First-principles data

Q: What does DFT-PBE give for Ca3Ni7B2 (R-3m)?
A: The shear modulus is 54.7 GPa and the Young's modulus is 140 GPa.

Q: What does DFT-r2SCAN give for Ti$_{5}$W$_{3}$B$_{4}$N$_{4}$ (Pmm2)?
A: The shear modulus is 199 GPa and the Young's modulus is 489 GPa.

Task: estimate the r²SCAN+rVV10 result for TlNiCl3 (Pm-3m).
Answer: shear modulus 29.7 GPa and Young's modulus 75 GPa

Task: estimate the DFT-PBE result for GdMgAu$_{2}$ (P6$_{3}$/mmc).
Answer: shear modulus 29.8 GPa and Young's modulus 79 GPa

Task: estimate the DFT-r2SCAN result for ScNi$_{4}$Si$_{4}$ (P4/mmm).
Answer: shear modulus 37 GPa and Young's modulus 102 GPa

Task: estimate the DFT-r2SCAN result for Th$_{2}$OsSi$_{3}$ (Imm2).
Answer: shear modulus 58 GPa and Young's modulus 152 GPa

Task: estimate the DFT-r2SCAN result for ReCoB (Pnma).
Answer: shear modulus 148 GPa and Young's modulus 392 GPa

Q: What does DFT-r2SCAN give for KPdPtZn$_{3}$ (P$\bar{6}$m2)?
A: The shear modulus is 33 GPa and the Young's modulus is 86 GPa.

Task: estimate the DFT-r2SCAN result for Eu$_{2}$Ni$_{3}$Ir (P6$_{3}$/mmc).
Answer: shear modulus 49 GPa and Young's modulus 130 GPa

Q: What does r²SCAN+rVV10 give for Tl$_{3}$SbSe$_{3}$ (P2$_{1}$3)?
A: The shear modulus is 10 GPa and the Young's modulus is 27 GPa.

Task: estimate the r²SCAN+rVV10 result for Ba$_{2}$SrV$_{2}$O$_{8}$ (R3m).
Answer: shear modulus 36 GPa and Young's modulus 95 GPa

Q: What does DFT-r2SCAN give for UReB$_{3}$ (P6$_{3}$/mmc)?
A: The shear modulus is 196 GPa and the Young's modulus is 468 GPa.

Q: What does DFT-r2SCAN give for Lu$_{2}$Ni$_{2}$In (P4/mbm)?
A: The shear modulus is 43 GPa and the Young's modulus is 111 GPa.

Task: estimate the DFT-PBE result for InAlO3 (P63/mmc).
Answer: shear modulus 88 GPa and Young's modulus 227 GPa

Q: What does DFT-PBE give for LiMgPtSn (F-43m)?
A: The shear modulus is 39 GPa and the Young's modulus is 101 GPa.

Q: What does r²SCAN+rVV10 give for NaTh$_{7}$ (Fm$\bar{3}$m)?
A: The shear modulus is 34 GPa and the Young's modulus is 85 GPa.

Task: estimate the r²SCAN+rVV10 result for KVMoO6 (Cm).
Answer: shear modulus 32 GPa and Young's modulus 81 GPa

Task: estimate the r²SCAN+U result for Cs2PaUO6 (Fm-3m).
Answer: shear modulus 75 GPa and Young's modulus 192 GPa

Task: estimate the DFT-PBE result for TbRuB$_{2}$ (Pnma).
Answer: shear modulus 107 GPa and Young's modulus 269 GPa

Q: What does r²SCAN+rVV10 give for BaNiC2 (P4/nmm)?
A: The shear modulus is 23 GPa and the Young's modulus is 62 GPa.

Task: estimate the DFT-r2SCAN result for YbLuGa4 (Imm2).
Answer: shear modulus 42 GPa and Young's modulus 106 GPa

Q: What does DFT-PBE give for ErNiSn (P$\bar{6}$2m)?
A: The shear modulus is 52 GPa and the Young's modulus is 133 GPa.

Q: What does DFT-r2SCAN give for LaNiP (I4$_{1}$md)?
A: The shear modulus is 52 GPa and the Young's modulus is 136 GPa.

Q: What does DFT-r2SCAN give for V4BeGeC2 (P-6m2)?
A: The shear modulus is 123 GPa and the Young's modulus is 300 GPa.

Q: What does DFT-r2SCAN give for GdZr$_{2}$B$_{6}$ (P6$_{3}$/mmc)?
A: The shear modulus is 205 GPa and the Young's modulus is 466 GPa.

Q: What does r²SCAN+rVV10 give for RbNaV$_{2}$O$_{6}$ (C2/c)?
A: The shear modulus is 22 GPa and the Young's modulus is 55 GPa.

Task: estimate the r²SCAN+rVV10 result for TlAuTe (P2$_{1}$3).
Answer: shear modulus 1 GPa and Young's modulus 4 GPa

Q: What does DFT-PBE give for Na$_{2}$(OH)I (P2$_{1}$/m)?
A: The shear modulus is 2.9 GPa and the Young's modulus is 8 GPa.

Task: estimate the r²SCAN+rVV10 result for MgBe$_{2}$N$_{2}$ (P$\bar{3}$m1).
Answer: shear modulus 184 GPa and Young's modulus 423 GPa

Q: What does DFT-r2SCAN give for NiCu2ZnSb2 (Pmm2)?
A: The shear modulus is 43.9 GPa and the Young's modulus is 115 GPa.

Q: What does DFT-r2SCAN give for RuO2 (P42/mnm) (no spin)?
A: The shear modulus is 106 GPa and the Young's modulus is 283 GPa.

Q: What does r²SCAN+U give for Co$_{2}$UO$_{6}$ (P$\bar{3}$1m)?
A: The shear modulus is 95 GPa and the Young's modulus is 252 GPa.